Li₄OI₂ in #139 was studied in PBE, where its calculated density equals 3.49 g cm⁻³, its decomposition energy ΔEd (compound minus competing phases) equals 27 meV atom⁻¹ and its atomization energy per atom equals 3.21 eV per atom.
Within PBE, Rb₂PdAs₂ in #63 is found to have a mean atomic volume of 32.1 Å3/atom.
Within HSE06, Li4ZnN2 in R-3m is found to have a formation energy of -0.39 eV per atom.
Within r2SCAN, TaSiSb in P4/nmm is found to have a formation energy of -0.32 eV per atom.
Within r²SCAN+rVV10, K₂Ti₆O₁₂S in #12 is found to have a mean atomic volume of 13.6 Å3/atom.
Within r²SCAN+U, Cs₄Mn₃F₁₂ in #139 is found to have a mean atomic volume of 18.1 Å3/atom.
Within PBE, L10 NiPd in #123 is found to have a formation energy of 0.03 eV per atom.
KGd(SeO₄)₂ in #164 was studied in r2SCAN, where its mean atomic volume equals 17.7 Å3/atom.
Within r²SCAN+rVV10, LuYBr₆ in #148 is found to have a net magnetic moment μ of 0.00 μ_B/atom.
Mn₃Sb₂ in #72 was studied in r2SCAN, where its theoretical limit of the maximum energy product (self-consistent r2SCAN) equals 60 kJ/m³ and its r2SCAN saturation magnetization μ_0M_s equals 0.55 T.
Within r²SCAN+rVV10, K2Ga3Te4 in C2/m is found to have a calculated density of 4.38 g cm⁻³, a decomposition energy ΔEd (compound minus competing phases) of 24 meV atom⁻¹ and an atomization energy per atom of 3.05 eV per atom.
Within r²SCAN+rVV10, Lu₂TaC₂ in #164 is found to have a mean atomic volume of 15.6 Å3/atom.
Within r²SCAN+rVV10, ZrPtAs in #189 (spin-unpolarized) is found to have a formation energy of -0.98 eV per atom.
Within r2SCAN, Re₇CoN₂ in #12 is found to have a formation energy of -0.05 eV per atom.
Within r2SCAN, Mg₂P₂O₇·2H₂O in #5 is found to have a r2SCAN electronic dielectric constant of 2.54.
BaPbWO₅ in #12 was studied in r2SCAN, where its mean atomic volume equals 17.6 Å3/atom.